Formula	Symmetry	Case	Theory	Remark	Result
bixbyite In2O3	Ia-3	Ti on In's site next to a vacancy of In, on the In site with 6 O neighbours at a mean 2.18 Å and the In site with 6 O neighbours at a mean 2.19 Å, net spin 2 μB at charge +2 and 1 μB at charge +1	r2SCAN	the same atoms are lower as another defect; one charge would lose its carrier to a band; the host also self-traps holes; such energies were too low in their lab check	optical ionization energy (vertical) for hole detrapping from charge +2 0.60 eV
alpha-alumina	-	(H_i + Zn_Al) complex, total spin moment of 0 μB in the 0 charge state and 1 μB in the -1 charge state, with a metastable structure in the -1 charge state	HSE06	one charge is never the lowest (negative U); such energies were too low in their lab check	vertical absorption energy for exciting an electron from the defect at charge -1 to the conduction band 5.82 eV; E_em^vert (h⁺ capture, initial q = -1) 2.29 eV